DFT results

With r2SCAN+rVV10, we obtain for the etch step (*O)2SiF2 + HF(g) + H2O(g) → (*O)SiF3 + *OH + H2O(g) (HF breaking the Si-O back bond, with H2O as the proton's relay; once the site has reacted with 2 HF) on α-quartz SiO2(0001) (bare, siloxane-bridged surface, no silanols) (1.44 nm² supercell) (remark: so low a frequency is only rough) a TS imaginary frequency (lower bound) of 154 1/cm.